With r2SCAN+rVV10, we obtain for the reaction [C5H7O2]* + Ru(tmm)(CO)3 → [C5H7O2]Ru(tmm)(CO)2* + CO (Ru(tmm)(CO)3 = tricarbonyl(trimethylenemethane)ruthenium) at a full inhibitor layer of acetylacetone (enol) (bound by Hacac + OH* → C5H7O2* + H2O; 3.1 per nm²) on OH-terminated amorphous Ta₂O₅ (4.7 OH nm⁻²) (1.27 nm² supercell) (remark: not checked against measurements; one patch of a glass that a learned potential made; the slab has a lower form) a final-state energy with products adsorbed, relative to reactants at infinite separation of 1.05 eV and an E(separated products) − E(separated reactants) of 1.06 eV. Calculations on La–Ti co-doped polar o-phase Hf₀.₅Zr₀.₅O₂ (Pca2_1) with La on 12.5% and Ti on 6.25% of cation sites, compensated by vacancies on 3.12% of O sites (unstressed, disorder represented by a single Hf₁₃Zr₁₃La₄Ti₂O₆₂ quasirandom cell) with DFT-LDA (remark: not checked against measurements) yield a computed E_gap (counting any defect levels) of 2.8 eV. Calculations on the reaction cyclo[CH(CH2CH3)CH2CH2CH2CH2CH2]* → cyclo[C(CH2CH3)CH2CH2CH2CH2CH2]* + H* on Ru(0001) with r2SCAN+rVV10//rev-vdW-DF2 (remark: the same calculation in rev-vdW-DF2 missed its lab check) yield a forward activation barrier from the adsorbed reactant of 0.91 eV and an E_TS relative to the gas-phase reactant of -0.25 eV. Calculations on the band of the Si-O stretch of OH bonded to Si (mixed with the motion of the slab's own bonds; symmetric Si-O stretch of OH bonded to Si; 4 modes per cell) at the reacting site before the step O-H* + HfCl4 → O-HfCl3* + HCl on amorphous SiO2 with 4.1 OH per nm² (1.5 nm² cell) with DFT (PBEsol) (remark: not checked against measurements; one small patch, and a learned potential made the glass; rough, from few k-points) yield an I_IR per cell (in-plane, x + y) of 560 km/mol.